{"compound": "N_O + H near the interface of amorphous Al2O3 on amorphous InGaZn4O7", "system": "6.4 Å into the amorphous InGaZn4O7 from interface 1", "method": "HISS", "remark": "one site in one model; includes a wider rearrangement of the stack; its depth differs with its charge; the same calculation in HSE06 missed its lab check", "transition level above valence band of amorphous InGaZn4O7 (+4/+3) [eV]": 1.26, "transition level above valence band of amorphous InGaZn4O7 (+3/0) [eV]": 1.81}
{"compound": "H interstitial near the amorphous HfO2/amorphous InGaZn4O7 interface", "system": "3.4 Å into the amorphous InGaZn4O7 from interface 1, bonded to 1 O at charge +1, bonded to 2 Zn at charge -1", "method": "HISS", "remark": "one site in one model; one charge is only metastable; the glass itself may hold the carrier; the same calculation in HSE06 missed its lab check", "transition level above valence band of amorphous InGaZn4O7 (+1/-1) [eV]": 4.02}